Computed values

triclinic Rb2Sb2STe3 in P1, no. 1 was studied in r2SCAN+D3(BJ)-ATM, where its average ε∞ equals 6.390 and its long-wavelength refractive index n∞ averaged over polarisation directions equals 2.528.
Within HLE16, monoclinic GeTiO4 in Cc, no. 9 (using the GeSiO4 cell parameters) is found to have an average ε∞ of 3.010 and a long-wavelength refractive index n∞ averaged over polarisation directions of 1.735.
Within r2SCAN+D4, Li2AgBiS4 in I-42m (remark: doubtful) is found to have an average ε∞ of 9.160 and a long-wavelength refractive index n∞ averaged over polarisation directions of 3.026.
Within GAM, KYS2 in R-3m (-1% biaxial strain in the (11-20) plane) is found to have an average ε∞ of 4.521 and a long-wavelength refractive index n∞ averaged over polarisation directions of 2.126.
monoclinic ZnMgCdS3 in Cc, no. 9 was studied in r2SCAN+D3(BJ)-ATM, where its average ε∞ equals 4.820 and its long-wavelength refractive index n∞ averaged over polarisation directions equals 2.196.
orthorhombic InScY2N4 in Pmmm, no. 47 was studied in PBEsol (remark: doubtful), where its average ε∞ equals 10.65 and its long-wavelength refractive index n∞ averaged over polarisation directions equals 3.264.
Within PBEsol, CsNa2Sb in Fm-3m (remark: doubtful) is found to have an average ε∞ of 9.897 and a long-wavelength refractive index n∞ averaged over polarisation directions of 3.146.
Within PBEsol, CsK3SSe in R3m is found to have an average ε∞ of 3.394, a long-wavelength refractive index n∞ averaged over polarisation directions of 1.842 and a refractive index difference ne − no of -0.009.
Measurements on InLiS2 (Pna21) find a refractive index of 2.2011 (single crystal, at 600 nm, least principal value, as-grown). chalcopyrite InLiS2 was studied in EV93, where its average ε∞ equals 4.445, its long-wavelength refractive index n∞ averaged over polarisation directions equals 2.108 and its refractive index difference ne − no equals 0.061.
Within EV93, cubic VAlO4 in F-43m, no. 216 is found to have an average ε∞ of 2.504, a long-wavelength refractive index n∞ averaged over polarisation directions of 1.582 and a refractive index difference ne − no of 0.000.
Within PBEsol, triclinic ZnC4H4Se3S in P1, no. 1 is found to have an average ε∞ of 4.343 and a long-wavelength refractive index n∞ averaged over polarisation directions of 2.084.
Within HLE16, trigonal GaKAsH in P3m1, no. 156 is found to have an average ε∞ of 6.214 and a long-wavelength refractive index n∞ averaged over polarisation directions of 2.493.
Within HLE16, cubic SrHe2TiF6 in Fm-3m, no. 225 is found to have an average ε∞ of 1.914, a long-wavelength refractive index n∞ averaged over polarisation directions of 1.383 and a refractive index difference ne − no of 0.000.
Within SG4, triclinic Al4S4BrClI2 in P1, no. 1 is found to have an average ε∞ of 3.891 and a long-wavelength refractive index n∞ averaged over polarisation directions of 1.973.
Within LDA, hexagonal CdBaCO3F2 in P63/m, no. 176 is found to have an average ε∞ of 3.076, a long-wavelength refractive index n∞ averaged over polarisation directions of 1.754 and a refractive index difference ne − no of -0.125.
SrInAlSe4 in P4/nbm was studied in PBEsol, where its average ε∞ equals 6.582, its long-wavelength refractive index n∞ averaged over polarisation directions equals 2.566 and its refractive index difference ne − no equals 0.345.
monoclinic CdZnRb2OSe2 in Cm, no. 8 was studied in r2SCAN, where its average ε∞ equals 4.447 and its long-wavelength refractive index n∞ averaged over polarisation directions equals 2.109.
K2CaCl4 in C2/m (-1% biaxial strain in the (010) plane) was studied in EV93, where its average ε∞ equals 2.447 and its long-wavelength refractive index n∞ averaged over polarisation directions equals 1.564.
Within PBEsol, Sr2HfSe4 in Pbam (remark: doubtful) is found to have an average ε∞ of 7.411, a κl,avg (300 K) of 1.516 W/(m·K), a directionally averaged lattice thermal conductivity at 300 K without isotope scattering of 1.526 W/(m·K) and a long-wavelength refractive index n∞ averaged over polarisation directions of 2.722.
Within r2SCAN, Mg3ZnS2SeTe in Pm is found to have an average ε∞ of 4.709 and a long-wavelength refractive index n∞ averaged over polarisation directions of 2.170.
orthorhombic Tl2KNaBr4 in Cmmm, no. 65 was studied in AM05, where its average ε∞ equals 3.941 and its long-wavelength refractive index n∞ averaged over polarisation directions equals 1.985.
orthorhombic CaCsI3 in Cmcm, no. 63 was studied in SG4, where its average ε∞ equals 3.560 and its long-wavelength refractive index n∞ averaged over polarisation directions equals 1.887.
Within PBEsol, tetragonal PdNaCsH2 in I4mm, no. 107 (remark: doubtful: two programs disagree under PBEsol) is found to have an average ε∞ of 8.273 and a long-wavelength refractive index n∞ averaged over polarisation directions of 2.876.
Within PBEsol, rhombohedral HfBaS3 in R-3c, no. 167 (remark: doubtful) is found to have an average ε∞ of 9.473 and a long-wavelength refractive index n∞ averaged over polarisation directions of 3.078.
monoclinic LaCO in C2/m, no. 12 was studied in PBEsol, where its average ε∞ equals 4.779 and its long-wavelength refractive index n∞ averaged over polarisation directions equals 2.186.
Sr4SnPbO8 in C2/m (on the lattice of Sr4TiSnO8) was studied in SG4, where its average ε∞ equals 4.200 and its long-wavelength refractive index n∞ averaged over polarisation directions equals 2.049.
Within LDA, tetragonal InLiO2 in I-42d, no. 122 is found to have an average ε∞ of 4.093, a long-wavelength refractive index n∞ averaged over polarisation directions of 2.023 and a refractive index difference ne − no of 0.039.
cubic BiLuSr2O6 in Fm-3m, no. 225 was studied in r2SCAN+D3(BJ), where its average ε∞ equals 4.233, its long-wavelength refractive index n∞ averaged over polarisation directions equals 2.057 and its refractive index difference ne − no equals 0.000.
Within PBEsol, orthorhombic ZnSrBaP2 in Cmc21, no. 36 (remark: doubtful) is found to have an average ε∞ of 10.41 and a long-wavelength refractive index n∞ averaged over polarisation directions of 3.227.
monoclinic Ga2ZnSe3S in Cm, no. 8 was studied in PBEsol (remark: doubtful), where its average ε∞ equals 7.697 and its long-wavelength refractive index n∞ averaged over polarisation directions equals 2.774.
monoclinic ThCdK2TeS3 in Pm, no. 6 was studied in r2SCAN, where its average ε∞ equals 5.010 and its long-wavelength refractive index n∞ averaged over polarisation directions equals 2.238.
Within PBEsol, tetragonal Al2In3P5 in I-4m2, no. 119 (remark: doubtful) is found to have an average ε∞ of 9.855 and a long-wavelength refractive index n∞ averaged over polarisation directions of 3.139.